1. Bi1 Ga1 Ge2 S5 (space group P3m1, no. 156): DFT (LDA) (remark: doubtful: it relaxed to a cell whose proportions differ from the given one's by over 8%) E_form -0.42 eV/atom
2. Bi1 Pb1 (space group P4/mmm, no. 123), -3% biaxial strain in the (110) plane, other dimensions held: DFT-PBE (remark: doubtful) energy relative to the unstrained structure 18.43 meV atom⁻¹
3. Mo1 Te4 V1 (space group P6̄m2, no. 187), -0.75% biaxial strain in the (0001) plane: DFT-r2SCAN maximum local spin moment 1.196 μB
4. InGa3Al2N6 (space group Cm): rSCAN (remark: doubtful: it includes the strain energy of another functional's geometry) E_form -0.89 eV/atom